We ran r2SCAN+rVV10 on a top Y atom (originally bonded to 8 F) carrying 2 OCH3 (the surface has 2 F fewer) on (010)-oriented YF3 surface (simulation cell with a 1.66 nm² cross-section parallel to the surface) and found that its q_Bader(Y) is 2.38 e, its total Bader charge of the ligands is -1.47 e, its displacement of the Y atom toward the vacuum is 0.02 angstrom, its minimum bond length of the Y atom to the surface is 2.27 angstrom and its remaining surface coordination of the Y atom, ligands excluded is 6.